First-principles data

monoclinic La₂Zn₂CdGa₂ (space group C2/m, No. 12) by LDA -> DOS within ~0.4 eV of EF 0.559 states/eV per atom
Mg12In3Bi (space group P4/mmm), Pb substituting for Mg (site 1 of 5), 1 in 24 by rev-vdW-DF2 -> DOS within ~0.4 eV of EF 0.391 states/eV per atom
orthorhombic UScS₃ (space group Cmcm, No. 63), Mn_Sc, 1 in 6 by LDA -> DOS within ~0.4 eV of EF 1.444 states/eV per atom, spin polarization P close to the Fermi level 75.43 %, net spin magnetic moment per cell 18.19 μ_B, largest local magnetic moment (spin contribution) 3.565 μ_B
tetragonal Ti₂C (space group I4₁/amd, No. 141) by TM -> DOS within ~0.4 eV of EF 0.514 states/eV per atom